First-principles data

* Ru5Ir in P-62m: r2SCAN electrons per atom (filled shells, Ru 4d) 7.1, band centre from the Fermi level (filled shells, Ru 4d) -3.35 eV, electrons per atom (filled shells, Ir 5d) 7.8, band centre from the Fermi level (filled shells, Ir 5d) -4.04 eV
* rubidium actinium protactinium telluride (Rb3Ac2PaTe6) in No. 12: r²SCAN+rVV10 electrons per atom (filled shells, Pa 5f) 2.1, band centre from the Fermi level (filled shells, Pa 5f) -0.57 eV, electrons per atom (filled shells, Te 5s) 1.7, band centre from the Fermi level (filled shells, Te 5s) -11.62 eV, electrons per atom (filled shells, Te 5p) 4.7, band centre from the Fermi level (filled shells, Te 5p) -3.29 eV